Calculated properties

Compound, Symmetry, System, Theory, Formation energy [eV per atom]
Sr(Ag0.25Rh0.75)2Ge2, No. 139, randomly substituted solid solution, r2SCAN, -0.7
Zr0.25Hf0.75, P63/mmc, random alloy, r2SCAN, 0.0
AlS, C2/m, -, r2SCAN+rVV10, -1.0
Y4.5Zr1.5FeSb2, P-62m, random alloy, r2SCAN+rVV10, -0.6
Cu2ZnGeS3.583Se0.417, No. 121, randomly substituted solid solution, r2SCAN, -0.5
Gd0.375Sc0.625AlO3, No. 62, randomly substituted solid solution, r2SCAN, -3.5
Cu2MgO3, Pmmn, -, r2SCAN, -1.5
ZnTa0.5Sb1.5O6, P42/mnm, random alloy, r2SCAN, -1.9